Simulation summary

According to LAK on r2SCAN geometries, an O atom (bonded to 3 In and 2 Zn; to 3 In and 1 Zn without the defect; 3.14 Å from the defect) at an O vacancy (charge +2; the missing O was bonded to 2 In and 2 Zn; nearest metals Zn at 1.8 Å, In at 2.6 Å, Zn at 2.6 Å, In at 2.7 Å and In at 3.4 Å) in amorphous In-Ga-Zn oxide (In:Ga:Zn = 2:1:3) (remark: such values missed their lab check; a learned potential made the glass; includes a lasting rearrangement of the glass) has a ¹⁷O quadrupole coupling constant (C_Q) of -1.69 MHz. According to r2SCAN+rVV10//rev-vdW-DF2, the NiSi(010) surface step CH₃C(CH₃)N(ad) → CH₃C(CH₂)N(ad) + H(ad) (Ni/Si-terminated, cell edges b < a < c) (remark: the same calculation in rev-vdW-DF2 missed its lab check) has an Ea from the adsorbed reactant of 0.79 eV. According to r2SCAN, interstitial O near the interface of SiO2 on 4H-SiC(11-20) (1.7 Å into the amorphous SiO2 from interface 1, bonded to 1 O + 1 Si at charge 0, bonded to 2 Si at charge -2, Fermi level at the VBM of 4H-SiC, against O2 molecules) (remark: one site in one model; not checked against measurements) has an E^f (q = 0) of 0.60 eV. According to LAK on r2SCAN geometries, an O atom (bonded to 1 In, 1 Ga and 2 Zn; 3.88 Å from the defect) at interstitial H (charge -1; as H on metal; nearest metals In at 1.8 Å, Zn at 2.0 Å, In at 2.6 Å, Ga at 3.0 Å and Ga at 3.2 Å) in amorphous multicomponent oxide with In, Ga and Zn cations in a mole ratio of 4:1:1 (remark: such values missed their lab check; a learned potential made the glass; usually not the lowest form at this charge) has a ¹⁷O quadrupole coupling constant (C_Q) of 2.39 MHz.